FeCoB2 (P21/m) / PBE / shortest distance from B to its first shell of neighbours: 1.809 Å / longest distance from B to its first shell of neighbours: 1.818 Å